When TaVGa2 intermetallic in Pm is calculated with HSE06 hybrid DFT (remark: doubtful: the cell and its end members may not have kept one structure), the mixing energy relative to TaGa and VGa in the Cmcm structure is 108.7 meV/atom.